First-principles data

crystal & symmetry & theory & result \\
\hline
Rh$_4$ZnGe$_2$ & P4/mmm, No. 123 & DFT (r2SCAN) & DOS near E$_F$ (about ±0.2 eV) 0.312 states/eV per atom \\
ordered GeAs$_{0.25}$P$_{0.75}$ & I4mm, No. 107 & r2SCAN+SOC & DOS near E$_F$ (about ±0.2 eV) 0.200 states/eV per atom \\
hcp Ru & P63/mmc & r2SCAN-L & DOS near E$_F$ (about ±0.2 eV) 0.826 states/eV per atom; average Fermi velocity 6.642 10⁵ m/s \\
Cs2MnI5Br & I4mm & DFT (r2SCAN) & DOS near E$_F$ (about ±0.2 eV) 0.270 states/eV per atom; spin polarization P close to the Fermi level 37.86 %; maximum local spin moment 3.636 Bohr magnetons \\